BaCdOS (space group P6₃mc, hexagonal) by r2SCAN, static, by perturbation theory => maximum static SHG coefficient for parallel polarizations 4.61 pm/V, static Kurtz–Perry effective NLO coefficient dKP 2.62 pm/V
TlF (space group Pbcm) by the static χ⁽²⁾, static, by perturbation theory => maximum static SHG coefficient for parallel polarizations 0.00 pm/V, static Kurtz–Perry effective NLO coefficient dKP 0.00 pm/V
HBO2 (space group P21) by r2SCAN, static, by perturbation theory => maximum static SHG coefficient for parallel polarizations 1.71 pm/V
Sc₂(SeO₃)₃·3H₂O (space group R3c, rhombohedral) by r2SCAN, static, by perturbation theory => maximum static SHG coefficient for parallel polarizations 2.88 pm/V, static Kurtz–Perry effective NLO coefficient dKP 1.25 pm/V
Y₂(CO₃)₂(SO₄) (space group P2₁2₁2, orthorhombic) by r2SCAN, static, by perturbation theory => maximum static SHG coefficient for parallel polarizations 1.01 pm/V, static Kurtz–Perry effective NLO coefficient dKP 0.74 pm/V
caesium selenide (Cs₂Se) (space group Fdd2, orthorhombic) by r2SCAN, static, by perturbation theory => maximum static SHG coefficient for parallel polarizations 2.54 pm/V, static Kurtz–Perry effective NLO coefficient dKP 2.19 pm/V
CaHSeI (space group P6₃mc, hexagonal) by r2SCAN, static, by perturbation theory => maximum static SHG coefficient for parallel polarizations 3.51 pm/V, static Kurtz–Perry effective NLO coefficient dKP 1.64 pm/V
Sb₅O₇I (space group P-62c, hexagonal) by r2SCAN, static, by perturbation theory => maximum static SHG coefficient for parallel polarizations 1.12 pm/V, static Kurtz–Perry effective NLO coefficient dKP 0.77 pm/V
Li₅Ti₃Ge₂O₅(BO₃)₅ (space group P2₁/m, monoclinic) by the static χ⁽²⁾, static, by perturbation theory => maximum static SHG coefficient for parallel polarizations 0.00 pm/V, static Kurtz–Perry effective NLO coefficient dKP 0.00 pm/V